crystal  space group  system  functional  remark  energy measured from that of the C2 ordering with an unlike-pair fraction of 100% [meV/atom]
ScYSi2O7  No. 15  ordering with C2 symmetry, 33% of pairs unlike  PBE  doubtful: it includes the strain energy of another functional's geometry  17.95
ZrGe2SiO8  No. 5  ordering with C2 symmetry, 50% of pairs unlike  r²SCAN  doubtful: it includes the strain energy of another functional's geometry  -2.973